compound, case, theory, remark, result
CH₃CH₂OH* → CH₃CHOH* + H* on Ru(0001) precovered with 1.3 dmpd nm⁻², "1.59 nm² cell, dmpd: 2,4-dimethylpentadienyl", harmonic transition-state theory on rev-vdW-DF2, this method missed its lab check on clean surfaces' barriers, "log10 of the forward rate constant in s⁻¹ (200 °C) 6.6; log10 of the forward rate constant in s⁻¹ (300 °C) 7.6; log10 of the forward rate constant in s⁻¹ (400 °C) 8.3; log10 of the backward rate constant in s⁻¹ (300 °C, per site at unit coverages) 5.7"
the gas-phase ligand exchange SiHCl2CH3 + Al(CH3)3 → SiCl2(CH3)2 + AlH(CH3)2, -, PBE0-D3(BJ)//ωB97X-D3(BJ), not checked against measurements, reaction enthalpy at 298 K -14.6 kJ/mol
"Ta₂O₅ (amorphous, 4.7 surface OH per nm²)", "surface O atom (bonded to Ta, and to Ta of the adsorbate; 0.8 Å below the adsorbate-free surface's top heavy atom) beside the adsorbed product of the step O-H* + O-Ta(NtBu)(NEt2)2* → (O)2Ta(NtBu)(NEt2)* + HNEt2 (earlier: Ta(NtBu)(NEt2)3 binds at O-H and loses NEt2 as HNEt2), adsorbed at an areal density of 0.79/nm²", r²SCAN ΔSCF on r²SCAN+rVV10 geometries, "its lab check passed, but had no case like this; one small patch, and a learned potential made the glass; the surface is metastable, as it has a lower form; the product may have lower forms", "core-level O 1s binding energy (from the vacuum level of the adsorbate-free surface, calibrated to one measured line) 535.39 eV; core-level O 1s binding-energy shift (relative to the substrate's own line) 0.16 eV; initial-state part of the O 1s shift (relative to the substrate's own line) 0.08 eV; final-state (screening) part of the O 1s shift (relative to the substrate's own line) 0.08 eV"
monoclinic P21/c HfO₂ co-doped with Ba (3.12%) and Ta (6.25%) on the cation sublattice, "stress-free, Hf₂₉Ta₂BaO₆₄ SQS supercell, one configuration", r²SCAN+rVV10, not checked against measurements, Hill bulk modulus 178 GPa; Hill shear modulus 99 GPa